When hole carriers in dysprosium chloride DyCl₃ [Cmcm] is calculated with DFT-HSE06, the Seebeck coefficient at 900 K (doping 1e+18 per cm³) is 728 μV/K, the Seebeck coefficient at 900 K (doping 1e+19 per cm³) is 529 μV/K, the Seebeck coefficient at 900 K (doping 1e+20 per cm³) is 333 μV/K and the Seebeck coefficient at 900 K (doping 1e+21 per cm³) is 155 μV/K.